Calculated properties

Cu2Au in Immm; PBEsol; E_form: -0.03 eV atom⁻¹